DFT results

mono-F-terminated Si(111), one F per top-layer Si, etch step (*Si)2SiF2 → the surface without it + SiF2(g) (SiF2 leaving; once the site has reacted with 1 F2), 1.15 nm² supercell
functional: rev-vdW-DF2//r²SCAN+rVV10
remark: r2SCAN+rVV10 missed its lab check on barriers; a lower path may exist; an adsorbed atom starts beneath the surface
energy barrier: 2.05 eV

methylated a-SiO2 (SiOCH model) with 2.8 Si-CH3 and 1.4 OH per nm², reaction O-H* + Ru(PhEt)(Et-chd) → O-Ru(Et-chd)(PhEt·H)* (Ru(PhEt)(Et-chd) = (1-ethyl-1,4-cyclohexadiene)(ethylbenzene)ruthenium), surface cell area 1.45 nm²
functional: ωB97M-V//r²SCAN+rVV10
remark: r2SCAN+rVV10 missed its lab check on barriers; a lower path may exist; one patch of a glass that a learned potential made; the slab may have a lower form
activation energy from the adsorbed state: 1.83 eV
ETS − E(separated reactants): 0.80 eV

otherwise hydrogen-covered Si0.5Ge0.5(001)-(2×1) surface, epitaxially strained to the Si lattice parameter (−2.0%), reaction Si2H6(g) → SiH3* + SiH3* (dissociative adsorption) at the two atoms of one dimer (bare Si and bare Si), 2.36 nm² supercell
functional: rev-vdW-DF2//r²SCAN+rVV10
remark: r2SCAN+rVV10 missed its lab check on barriers; a lower path may exist; one random arrangement of the alloy
activation barrier relative to the adsorbed state: 0.62 eV
saddle-point energy relative to the separated reactants: 0.22 eV
activation energy of the reverse reaction: 2.61 eV
ΔE‡_overall, largest rise from any state to a subsequent one: 0.62 eV

glassy Al2O3, reaction Al-O + H2 → Al-H + H-O of one molecule with one Al-O bond, for the bond with the lowest-energy transition state found
functional: rev-vdW-DF2 on r²SCAN+rVV10 geometries
remark: barely checked against measurements; a learned potential made the glass; probably about 0.2 eV too low, to judge by coupled cluster on molecules; the search is unsure in glasses with a metal
transition-state energy above the molecule's lowest state beside the bond: 0.28 eV